compound & case & theory & remark & lower limit of log10 of the uptake rate on W(110) over that on SiO2 (250 °C) & lower limit of log10 of the uptake rate on W(110) over that on SiO2 (400 °C) & lower limit of log10 of the uptake rate on W(110) over that on SiO2 (550 °C) & upper limit of log10 of the uptake rate on W(110) over that on SiO2 (250 °C) & upper limit of log10 of the uptake rate on W(110) over that on SiO2 (400 °C) & upper limit of log10 of the uptake rate on W(110) over that on SiO2 (550 °C) \\
\hline
clean tungsten (110) versus OH-terminated amorphous SiO$_2$ (4.1 OH/nm²) & initial uptake of MoOCl4 after the inhibitor 3-hexyne (100 Pa; a full layer wherever it stays), precursor supplied at 10 Pa & transition-state theory on optB88-vdW//r²SCAN+rVV10 (no better than guessing on published processes) & r2SCAN+rVV10 missed its lab check on sticking probabilities; first steps on ideal surfaces, not a film's selectivity; one patch of a glass that a learned potential made; the limits are for a further step that takes 1 s or no time; the slab has a lower form; this approach missed its lab check on selectivity; uptake on W(110) is rough & -4.6 & -6.6 & -7.8 & 1.1 & -1.6 & -1.3 \\